Simulation summary

chlorinated monoclinic HfO₂(1̄11) slab with a terminal Cl density of 2.3 nm⁻² and a bridging Cl density of 6.9 nm⁻², reaction Cl* + Hf(MeCp)2Me(OMe) → Me* + Hf(MeCp)2Cl(OMe) (Hf(MeCp)2Me(OMe) = methoxo(methyl)bis(methylcyclopentadienyl)hafnium), in-plane cell area 1.31 nm², pressure of the gas 10 Pa; transition-state theory on ωB97M-V//r²SCAN+rVV10 (remark: r2SCAN+rVV10 missed its lab check on sticking probabilities; includes the strain of a crowded layer); log10 of the net rate per site in s⁻¹ at 150 °C, ignoring competing reactions -14.5; log10 of the net rate per site in s⁻¹ at 250 °C, ignoring competing reactions -12.5; log10 of the net rate per site in s⁻¹ at 350 °C, ignoring competing reactions -11.1; log10 of the net rate per site in s⁻¹ at 450 °C, ignoring competing reactions -10.2